| Compound | Symmetry | Case | Functional | Remark | Result |
|---|---|---|---|---|---|
| MgZn₃S₂Se₂ | Pm | - | WC | - | V/N 22 A^3/atom |
| Mg6RhAg2 | P-3m1 | - | r2SCAN+SOC | - | V/N 18 A^3/atom |
| Ba₂Rh | P3̄m1 | - | PBEsol | - | c44 4.19 GPa; VRH Poisson's ratio 0.296; polycrystalline P-wave velocity 1.979 km s⁻¹; v_t (polycrystal) 1.065 km s⁻¹; Debye temperature from elastic wave velocities 104.1 K |
| ZrIrAs | P6̄m2 | (112̄0) slab, film thickness 4.3 Å | r2SCAN | - | work function Φ 4.4 eV |
| α-Sr2VO4 | I4/mmm | (100) surface, 9.4 Å film | HSE12s | - | electronic density of states near the Fermi level (within about 0.2 eV) 0.055 states/eV per atom; spin polarisation in the vicinity of the Fermi level 100 %; maximum atom-resolved spin moment 0.978 μ_B |
| YRh₂Sn | I4/mmm | gallium substitutional on tin, 1 of 8 replaced | r2SCAN | - | lattice parameter a 4.492 Å; c 7.066 Å; average of the 14 shortest interatomic distances from the doping site 3.017 Å; relative change in volume per atom -0.968 % |
| α-hafnium | - | (0001) slab, film thickness 10.0 Å | PET-OMat-S (machine-learned potential) | - | surface energy 1.8 J/m^2 |
| SrSeO3 | P21/m | (100) surface, 16.9 Å film | LDA | - | ionization potential 5.4 eV |
| silver orthosilicate (Ag₄SiO₄) | P4₂/n | indium substitutional on silicon, 1 of 4 replaced | PBEsol | - | substitutional energy 5.4 eV |
| MgPd₃P | P2₁/m | (010) slab, film thickness 3.9 Å | vdW-DF-C09 | - | work function Φ 4.4 eV |
| vanadyl molybdate (VMoO₅) | P4/n | magnesium substitutional on molybdenum, 1 of 4 replaced | PBEsol | - | electronic density of states near the Fermi level (within about 0.4 eV) 0.000 states/eV per atom; total magnetization of the cell 0.000 μ_B; maximum atom-resolved spin moment 0.000 μ_B |
| MnAu₄Ag | P4/mmm | - | r2SCAN | not the ground state | V/N 17 A^3/atom |
| Ca₂Ag₄Sn₃Ge | Amm2 | - | MS-PBEl | doubtful: it includes the strain energy of another functional's geometry | E_form -0.3 eV/atom |
| Fe₆BSi₂ | P6̄2m | - | PBEsol | - | arithmetic mean of the Voigt and Reuss shear moduli 99.91 GPa; VRH-averaged elastic modulus E 260.6 GPa; c11 356.0 GPa; c12 185.1 GPa; c13 171.7 GPa; c33 259.7 GPa |
| MgY2Zn3 | P-3m1 | - | SOGGA | - | electronic density of states near the Fermi level (within about 0.4 eV) 0.530 states/eV per atom |
| Ti₂CoCu₃Al₂ | Pm | - | PET-OMat-S (machine-learned potential) | - | compression modulus 130 GPa |
| Zr₂V₃Ru | P6₃/mmc | (101̄0) slab, film thickness 9.0 Å | SG4 | - | work function Φ 3.5 eV |
| Mg₂Zn₃SSe₄ | R3m | - | r2SCAN+D3(BJ) | - | theoretical width of the largest electronic gap close to E_F 2.228 eV; theoretical gap between the highest occupied and lowest unoccupied levels 2.228 eV |
| Ba2SnBiO6 | Fm-3m | neutral Sn-on-Bi antisite, 40-atom cell, from the pure elements | PET-MAD-S 1.6 (machine-learned potential) | - | E_form -2.5 eV |
| Mo4S7Te | Cm | neutral Te-on-S antisite (site 5 of 7), 24-atom cell, from the pure elements | r2SCAN+D3(BJ) | - | E_form 1.2 eV |
| CuGe | P6₃/mmc | neutral copper-on-germanium antisite, simulation box of 32 atoms | BEEF-vdW | - | electronic density of states near the Fermi level (within about 0.4 eV) 0.328 states/eV per atom |
| InAu₂Sb | Cm | - | SevenNet-l3i5 (machine-learned potential) | - | V/N 24 A^3/atom |
| BaMgSi | Pnma | neutral vacant silicon site, simulation box of 24 atoms | r2SCAN | - | mean outward NN displacement Δr around the defect 0.161 Å; largest displacement of a host atom 0.230 Å |
| La₂CoAl₈ | Cmmm | mercury substitutional on aluminum (site 3 of 3), 1 of 24 replaced | r2SCAN-L | doubtful: the cell isn't fully relaxed | electronic density of states near the Fermi level (within about 0.4 eV) 0.372 states/eV per atom |